Simulation summary

Formula	Space group	System	Method	Remark	Result
amorphous In-Ga-O with In:Ga = 1:5	-	In atom (bonded to 6 O; 3.95 Å from the defect) at an O vacancy (charge +2; the missing O was bonded to 3 Ga; nearest metals Ga at 1.6 Å, Ga at 2.0 Å, Ga at 2.1 Å, In at 2.9 Å and Ga at 3.6 Å)	r²SCAN	such values missed their lab check, which had only other elements; a learned potential made the glass	quadrupole coupling C_Q of ¹¹⁵In 207 MHz; field-gradient asymmetry η 0.56
InGaZnO$_4$ glass	-	reaction In-O + HCl → In-Cl + H-O of one molecule with one In-O bond, one representative 2.09 Å In–O bond, attacked In bonded to 5 O, leaving O bonded to 1 Ga, 1 Zn and 1 In at 102° and 137° to the bond	PBE0-D3(BJ) on r²SCAN+rVV10 geometries	a learned potential made the glass	calculated gap of the cell at Γ (before the molecule comes) 3.42 eV
gas-phase proton-transfer reaction GeH$_3$NH$_2$ + NH$_3$ → GeH$_2$(NH$_2$)$_2$ + H$_2$	-	-	ωB97X-D3(BJ)	-	Ge-H distance (reacting bond in the first reactant) 1.54 Å; Ge-H Mayer bond order (reacting bond in the first reactant) 0.96; Hirshfeld charge on the Ge in the first reactant 0.33 e; H-N distance (reacting bond in the second reactant) 1.01 Å; H-N Mayer bond order (reacting bond in the second reactant) 1.00
silicon-doped BAs (F-43m) with a dopant concentration of 5.7×10²⁰ atoms/cm³ (1.56% of the arsenic replaced)	-	non-SOC calculation, ordered array of neutral impurities, host at its undoped r2SCAN lattice constants	TASK on r²SCAN geometries	not checked against measurements	Fermi level below the valence band edge 0.278 eV; Fermi level below the conduction band edge 1.811 eV
bare TiN(100) surface	-	one impact of a neutral 25 eV Xe atom, normal incidence, on a line 1.08 Å from N at the top and 1.12 Å from Ti 0.2 Å below the top, slab at 0 K, depth measured down from the highest host atom, negative above it	r²SCAN molecular dynamics	one trajectory, not a mean	kinetic energy of the slab (at 60.6 fs) 6.15 eV; kinetic energy of the slab (at 102.7 fs) 5.44 eV; kinetic energy of the slab (at 175.7 fs) 6.04 eV; kinetic energy of the slab (at 198.1 fs) 6.55 eV; kinetic energy of the slab (at 216.1 fs) 6.88 eV; kinetic energy of the slab (at 250.6 fs) 4.71 eV
reaction Al(dmap)(CH3)2* → Al(dmap)(CH3)* + CH3* on Al-terminated θ-CuAl2(001) precovered with 3.3 dmap per nm²	-	1.83 nm² cell, dmap: 1-dimethylamino-2-propoxide	optB88-vdW//rev-vdW-DF2	the same calculation in rev-vdW-DF2 missed its lab check on clean surfaces' barriers; the surface itself rearranges; the layer rearranges into a higher form than its reference, and a lower one may exist	activation barrier from the adsorbed reactant 2.26 eV; reverse activation barrier from the separately adsorbed products 0.99 eV; energy of the transition state relative to the gas-phase reactant 1.41 eV
amorphous Ga-Zn oxide (Ga:Zn = 5:1)	-	Ga atom (bonded to 4 O; to 5 O without the defect; 3.30 Å from the defect) at an O vacancy holding one H (charge -1; as H on metal; the missing O was bonded to 2 Ga and 2 Zn; nearest metals Zn at 1.6 Å, Ga at 1.8 Å, Ga at 2.1 Å, Zn at 2.2 Å and Ga at 3.2 Å)	LAK on r²SCAN geometries	such values missed their lab check; a learned potential made the glass; metals trap two of the electrons	quadrupole coupling C_Q of ⁷¹Ga -21.4 MHz
hydroxylated h-La$_2$O$_3$(0001) with 10.0 OH nm⁻²	-	N atom (in C4H13N2OZr; bonded to 2 C and Zr; accepting an H bond from O; one of 2 alike) of the adsorbed product of the step O-Zr(NMe2)3* + H2O → O-Zr(NMe2)2(OH)* + HNMe2 (earlier: Zr(NMe2)4 binds at O-H and loses NMe2 as HNMe2), 0.83 nm⁻² coverage	r²SCAN ΔSCF on r²SCAN+rVV10 geometries	not checked against measurements; one of several forms of this termination; the surface is metastable, as it has a lower form; the product may have lower forms	initial-state part of the N 1s shift (relative to N bonded to 2 C and Zr in gaseous Zr(NMe2)4) -1.19 eV
CuCl$_2$ (001) surface	-	reaction Cu(acnac)* + Cl* → Cu vacancy + CuCl(acnac)(g) (acnac = 4-iminopent-2-en-2-olate) at a top Cu atom (originally bonded to 4 Cl), simulation cell with a 1.67 nm² cross-section parallel to the surface	r²SCAN+rVV10	not checked against measurements; a lower magnetic state may exist	desorption energy of the etch product 2.03 eV
tetragonal (P42/nmc) HfO2 with Mg on 3.12% of the cation sites, compensating vacancies on 1.56% of the O sites and uncompensated vacancies on 1.56% of the O sites	-	stress-free, one quasi-random Hf31MgO62 cell	r²SCAN	the same calculation in r2SCAN+rVV10 missed its lab check; the tetragonal cell is distorted, and is tetragonal only on average	energy relative to the polar Pca21 phase 52.9 meV per formula unit
ZnO with 8.33% cation-site Ca doping in the layered-hexagonal (h-BN-type) phase, layers held planar	-	epitaxial constraint: wurtzite-phase (0001), biaxial strain 0%, single quasirandom configuration, Zn$_{44}$Ca$_4$O$_{48}$	HSE06 on r²SCAN+rVV10 geometries	not checked against measurements	energy relative to the wurtzite film 252.4 meV per formula unit
Si$_2$H$_6$* → SiH$_3$SiH$_2$* + H* on Ni/Si-terminated NiSi(111) with 1.9 Me-amd per nm²	-	1.54 nm² cell, Me-amd: N,N'-dimethylacetamidinate	harmonic transition-state theory on optB88-vdW//rev-vdW-DF2	the same calculation in rev-vdW-DF2 missed its lab check on clean surfaces' barriers; the layer rearranges into a higher form than its reference, and a lower one may exist; the search may have missed a lower arrangement of the layer; getting through the layer probably has a higher barrier	log10 of the backward rate constant in s⁻¹ (300 °C, per site at unit coverages) -0.3; log10 of the reaction probability per collision from the gas (300 °C, if the layer doesn't block it) -2.3
Ta	P42/mnm	Li migration by the interstitial mechanism	optB86b-vdW on r²SCAN geometries	the same calculation in r2SCAN missed its lab check	energy of the highest saddle above the substitutional guest 2.26 eV
gaseous Fe(C7H9O2)3 (C7H9O2 has SMILES CC(=O)C1=C([O-])CCC1)	-	from the solid, SG P21/c, 4 formula units in the primitive cell, packing transferred from the Al analogue (hypothetical)	r²SCAN on geometries relaxed in each spin	-	energy of the S = 1/2 state relative to the S = 5/2 state 19 kJ/mol; energy of the S = 3/2 state relative to the S = 5/2 state 59 kJ/mol
zinc-blende aluminium antimonide	-	Hf$_\text{Al}$, +1 charge state, 1 × 10²⁰ defects per cm³, excluding phonon scattering by free carriers	r²SCAN + T-matrix and Boltzmann transport	this method missed its lab check on dopants that give free carriers; the defect's scattering is probably a little low	reduction of the lattice thermal conductivity at 300 K 68 %; added thermal resistivity at 300 K 34 m K/kW
extra iron atom in CH$_2$-bridged organosilicate glass (SiCOH) with a CH$_2$ bridge fraction of 0.25	-	total cell charge +1, mean over cells of the lowest-energy site	r²SCAN	this method missed its lab check; the glass is a bond-switching model	distance from Fe to its nearest atom 1.96 Å
(2×2) adatom and rest-atom reconstruction of bare Si(111)	-	Ga atom (in C2H6Ga; bonded to 2 C, and to Si of the surface) of reacted GaMe3 (split into C2H6Ga (on Si) and CH3 (on Si)), 0.65 nm⁻² coverage	PBEsol ΔSCF on r²SCAN+rVV10 geometries	its lab check passed, but had no case like this; the real surface's full reconstruction is left out; its calibration, in a metal, may not carry over; other products may be lower	core-level Ga 2p3/2 binding energy (from the vacuum level of the adsorbate-free surface, calibrated to one measured line) 1121.88 eV
4H-carborundum	-	Cl$_\text{C}$-Sc$_\text{Si}$ complex, 4H polytype, charge -1, spin 1/2, on the hexagonal site of C and the quasi-cubic site of Si, about C1 symmetry, nucleus: Sc with 3 C at 2.06 to 2.14 Å and 1 Cl at 2.33 Å, part of the defect, 3.7 Å from the atom with the most spin	r²SCAN on HSE06 geometries	-	net spin on the atom (in its Voronoi cell) 0.008 electrons
bare Mo(110)	-	band of the C-C stretch of CH bonded to two C and Mo (mixed with the bend of CH bonded to two C and two Mo; the 3rd highest in wavenumber of 3 such; one mode per cell) at the reacting site after the step C5H5* → C5H4* + H* (earlier: Cp is adsorbed alone), 1.1 nm² cell	rev-vdW-DF2	not checked against measurements; the product may have lower forms	infrared intensity (per cell, field normal to the surface) 3.6 km/mol
B4 zinc monoxide	-	Re$_\text{Zn}$, net charge +2, electron spin 3/2, roughly Cs local symmetry	r²SCAN on HSE06 geometries	-	net spin on all the O atoms 0.72 electrons; net spin on all the Re atoms 2.14 electrons; net spin on all the Zn atoms 0.15 electrons
amorphous In-Ga-Zn-O (In:Ga:Zn = 2:3:1)	-	O atom (bonded to 3 Ga at 1.83 to 1.95 Å), quenched structure 8, no defects	r²SCAN with semicore states	such values missed their lab check; a learned potential made the glass	quadrupole coupling C_Q of ¹⁷O 5.43 MHz
antiparallel heterobilayer of MgCl$_2$ (top) and PtS$_2$ (bottom) at the halfway point of the slide from AbC AcB to AbC BaC	-	stacking order: bottom → top, anions: uppercase, in-plane lattices: strained to match	r²SCAN+rVV10	not checked against measurements	energy relative to AbC AcB stacking 11.74 meV per unit cell; interlayer spacing between the facing atomic planes 3.232 Å; electrostatic potential step (vacuum above minus below) 138.5 mV
pristine W(110)	-	band of the C-H stretch of CH3 bonded to N (the higher in wavenumber of 2 such; 2 modes per cell) at the reacting site after the step SiMe3(NMe2) → SiMe3* + NMe2*, cell covering 1.1 square nanometres	r²SCAN+rVV10	the product may have lower forms	mean length of the stretching bonds 1.100 Å; Cartesian force constant between the bond's two atoms (along the bond) 27.9 eV/Å²
interstitial V in amorphous Ru$_{50}$Zr$_{50}$	-	atom relaxed after insertion at the largest voids, unweighted mean over sites	r²SCAN	a learned potential made the glass	Bader charge of V (at the easiest hop's saddle) 0.46 e; Bader volume of V (at the easiest hop's saddle) 13.0 Å³; magnetic moment of V (at the easiest hop's saddle) 0.5 μB; distance from V to its nearest atom (at the easiest hop's saddle) 2.24 Å